Formula & Space group & Theory & Result \\
\hline
Ba$_2$Ga$_3$Si & Amm2 & vdW-DF2 & density of states within about 0.4 eV of the Fermi energy 0.644 states/eV per atom \\
Hf$_2$Ta$_3$VC$_4$ & C2 & r2SCAN+D3(BJ) & density of states within about 0.4 eV of the Fermi energy 0.321 states/eV per atom; mixing enthalpy with respect to Immm HfV$_2$C$_2$ and Immm HfTa$_2$C$_2$ 19.38 meV atom⁻¹ \\
β-MoNi$_4$ & - & DFT (PBEsol) & density of states within about 0.4 eV of the Fermi energy 1.066 states/eV per atom; ω$_{max}$(Γ) of the simulation cell 277.8 cm⁻¹ \\
Lu$_6$NbO$_{12}$ & R$\bar{3}$ & r2SCAN meta-GGA & density of states within about 0.4 eV of the Fermi energy 0.487 states/eV per atom \\